According to r2SCAN+rVV10, Sr8As5S (I-4) has a minimum strontium–sulfur bond distance d_min of 3.06 Å and a minimum strontium–arsenic bond distance d_min of 3.10 Å. According to r²SCAN, AgCs₂F₆Li (P-3m1, trigonal) has a width of the fully spin-polarized energy window below the VBM of 0.89 eV and an energy of the other spin channel's band edge above the conduction band minimum of 4.93 eV. According to r2SCAN+rVV10, Bi₂CaSn (P4/mmm, tetragonal) (remark: metallic, and in good metals electrons carry most of the heat) has a Pugh's ductility index (B/G) of 3.49, a longitudinal wave speed cL of 2.83 km s⁻¹, a transverse speed of sound of 1.29 km s⁻¹, a vm of 1.45 km s⁻¹, a Debye temperature θD of 140 K and a κ_min of 0.31 W m-1 K-1. At the r2SCAN+U level, RbYPuCl6 (P-31c) shows an EFG Vzz (Cl) of -3.23 ×10²¹ V/m², an asymmetry parameter of the electric field gradient at Cl of 0.72, a magnitude of the Cl quadrupole coupling constant of 6.39 MHz and a highest ν_NQR(Cl) of 3.46 MHz.